According to r2SCAN on r2SCAN+rVV10 geometries, a surface Hf atom (bonded to 6 O, and to N of the adsorbate; 1.8 Å below the adsorbate-free surface's top heavy atom) beside intact adsorbed benzotriazole on hydroxylated monoclinic HfO2(-111), with 2.3 terminal OH and 2.3 bridging OH per nm² (coverage 0.76 per nm²) has a Bader charge of Hf (ground state) of 2.66 e and a Bader charge of Hf (with the core hole, counting its charge) of 2.80 e.